{"formula": "stannite Cu2GeS4Zn", "sg": "I-42m", "xc": "GGA-PBEsol", "calculated smallest valence-to-conduction band gap at the same k-point [eV]": 0.440, "expt.": "band gap = 2.25 eV (stannite, 300 K, direct)"}